DFT results

compound, symmetry, system, method, remark, result
hafnium zirconate (HfZrO4), Pc, "La-H pair (La_Hf–H_i), polar o-phase, Hf/Zr on alternating (001) planes, q = -2, defect point group C1", HSE06 at r2SCAN's lattice, -, bond length H-Zr (at the defect) 2.017 Å
monoclinic zirconium(IV) oxide, P21/c, "Al-F pair (Al_Zr–F_i), charge -1, spin 1/2, about C1 symmetry, nucleus: O with 1 O at 2.07 Å and 3 Zr at 2.21 to 2.26 Å, part of the defect and with the most spin", HSE06 hybrid DFT, this charge is never the stable one, principal ¹⁷O hyperfine value (smallest in size) 42.9 MHz; principal ¹⁷O hyperfine value (middle in size) 43.5 MHz; principal ¹⁷O hyperfine value (largest in size) -255 MHz; core-polarization part of the isotropic ¹⁷O hyperfine coupling 86.7 MHz
indium gallium zinc oxide (InGaZnO4), -, "knocked-on oxygen atom, layered, Ga/Zn-ordered structure, axes b < a < c, bonded to 3 In and 1 Zn, 182-atom cell at 0 K, kicked along [-0.74 1 -0.52], 51° from pointing at a bonded neighbour, on a line that passes 0.7 Å from the Ga atom 3.8 Å ahead, one trajectory after a recoil of 17.2 eV", r2SCAN meta-GGA, not checked against measurements; may depend on the k-points and the cell's size, energy stored in the relaxed damage 5.89 eV
Pt2Al3, P-3m1, "site-exchange disorder, long-range order parameter S = 0.00, with 1 fully ordered and 0 fully disordered", r2SCAN on PBEsol geometries, "the lattice partly rebuilt itself on relaxing; a cell changed shape, which a film might not allow; not fully relaxed", density of states at the Fermi level 0.27 states/(eV atom); energy above the perfect crystal 0.343 eV/atom
interstitial H in non-crystalline In-Si oxide of metal ratio In:Si = 14:1, -, "18 sampled electron trap sites, E_F at the CBM", HISS, a learned potential made the glass; not checked against measurements, share of sites whose stable charge is +1 100 %
bare α-Al2O3 (0001) substrate, -, "surface Al atom (bonded to 3 O, and to N of the adsorbate; 0.5 Å above the adsorbate-free surface's top heavy atom) beside the adsorbed product of the step SiH3* → SiH2* + H* (earlier: SiH3(NiPr2) dissociates at its bond to NiPr2), areal coverage of 0.73 per square nanometer", r2SCAN+rVV10, the product may have lower forms, shortest bond length Al-O 1.72 Å; longest bond length Al-O 1.84 Å; bond length Al-N (to the adsorbate) 1.91 Å
gaseous Mg2(thd)2(dmamp)2, -, from the crystalline phase in P-1 with Z_prim = 1, rev-vdW-DF2, -, lowest harmonic wavenumber 7 cm-1
clean Cu(111), -, "ordered monolayer of the carboxylic acid C8H8O2 (R-COOH → RCOO* + ½ H2, R = benzyl), 3.64 molecules per square nanometre, with 1 in the computational cell", optB88-vdW on rev-vdW-DF2 geometries, not checked against measurements; noisy by about 0.05 eV, work function of the uncoated surface 5.08 eV
"hexafluorobutadiene adsorbed on Si0.5Ge0.5(100), with OH on each dimer's Si and H on its Ge, on alternate sides of the row", -, associative (non-dissociative) adsorption at 0.82 nm⁻², RPBE-D3//r2SCAN+rVV10, "not checked against measurements; one random arrangement of the alloy; at best metastable, as a reacted form is lower in r2SCAN+rVV10", adsorption energy (negative if bound) -0.34 eV
wurtzite GaN, P63mc, "S on N's site next to a vacancy of Ga, charge 0, spin 1, about C1 symmetry, nucleus: Ga with 4 N at 1.93 to 1.95 Å, 1.93 Å from the atom with the most spin", HSE06 hybrid DFT, the isotropic part lacks core polarization, principal ⁶⁹Ga hyperfine value (smallest in size) -51.4 MHz; principal ⁶⁹Ga hyperfine value (middle in size) -52.6 MHz; principal ⁶⁹Ga hyperfine value (largest in size) -53.3 MHz
Ni2Al3, P-3m1, "F trapped at a vacancy of Al, the lowest of the inequivalent Al sites, F next to 2 Al, one Ni atom moved from its own site to a site of Al", r2SCAN meta-GGA, -, Bader charge of F -1.01 e; Bader volume of F 12.4 Å³
amorphous In-Zn-O with In:Zn = 1:2, -, "O atom (bonded to 2 In and 2 Zn; 3.86 Å from the defect) at interstitial H (charge -1; as a hydroxyl; nearest metals Zn at 2.2 Å, Zn at 2.4 Å, Zn at 2.5 Å, In at 2.7 Å and In at 2.7 Å)", HSE06 on r2SCAN geometries, "such values missed their lab check; a learned potential made the glass; metals trap two of the electrons, and in HSE06 such forms are almost never as stable as charge +1; includes a lasting rearrangement of the glass", quadrupole coupling C_Q of ¹⁷O 2.05 MHz
Ga2O3 in the amorphous phase, -, "O atom (bonded to 3 Ga; to 2 Ga without the defect; 2.92 Å from the defect) at an O vacancy (charge +2; the missing O was bonded to 3 Ga; nearest metals Ga at 1.8 Å, Ga at 2.5 Å, Ga at 2.5 Å, Ga at 2.5 Å and Ga at 3.1 Å)", HSE06 on r2SCAN geometries, such values missed their lab check; a learned potential made the glass; includes a lasting rearrangement of the glass, quadrupole coupling C_Q of ¹⁷O 5.69 MHz
isolated Pt adatom at the A-type step (square microfacet) of Pd(111), -, -, RPBE, "the same calculation in r2SCAN+rVV10 missed its lab check on barriers; the adatom is metastable, as it's lower once it enters or rearranges the surface; the slab's magnetism may be an artefact", "hopping barrier on the upper terrace 0.130 eV; hopping barrier along the step's foot 0.551 eV; barrier for descending the step by a hop, from its upper edge 0.577 eV; Ehrlich-Schwoebel barrier by a hop (descent saddle less terrace saddle) 0.394 eV; barrier for descending the step by exchange, from its upper edge 0.210 eV; Ehrlich-Schwoebel barrier by exchange (descent saddle less terrace saddle) 0.027 eV"
interstitial F diffusion along the (113) twin boundary in C54-type TiSi2, -, lattice parameters labelled so that a < b < c, GGA-PBEsol, not checked against measurements; some host atoms leave their sites in the lowest form, segregation energy from the same defect in bulk TiSi2 (negative if bound) -2.31 eV
splitting of surface-bound H2O2 into 2 surface-bound OH fragments on the (111) face of iridium already carrying 7.8 CO per square nanometer, -, slab area 1.03 × 10⁻¹⁴ cm² per cell, RPBE//rev-vdW-DF2, "the layer rearranges into a higher form than its reference, and a lower one may exist", reverse activation barrier from the separately adsorbed products 2.06 eV